Calculated properties

Formula	Space group	Method	Result
GaHg₂AgS₄	I-42m, tetragonal	r²SCAN	shear modulus 16.8 GPa; Young's modulus E 46.3 GPa; negative ratio of transverse to axial strain 0.38; D_calc 6.19 g/cc; bulk modulus under hydrostatic loading 62.6 GPa; universal elastic anisotropy (AU) 1.1
BaSr2Ca6	P42/mnm	r²SCAN	Ba 5p electron count per atom (filled states) 6.0; centroid of the occupied Ba 5p PDOS (EF = 0) -14.46 eV
Ag₂SeO₄	Fddd, orthorhombic	r²SCAN	Vzz(Ag) -7.03 ×10²¹ V/m²; η of the EFG at Ag 0.22; Vzz(Se) -0.196 ×10²¹ V/m²; η of the EFG at Se 0.54; Vzz(O) 17.0 ×10²¹ V/m²; η of the EFG at O 0.20
Sn₂Al₃RuSc₃	P-62m, hexagonal	r²SCAN	unscreened Drude plasma frequency ħω_p 1.84 eV; lowest plasmon energy ħω_pl 15.13 eV; total solar absorptance of an opaque surface 50 %; VLT (10 nm film) 25 %; width of the photon-energy range with hyperbolic dispersion 0.00 eV; average interband ε₂ between 800 and 2500 nm 25